DFT results

When double perovskite Ba2MgMoO6 is calculated with PBEsol, the mean atomic volume is 13.0 A^3/atom.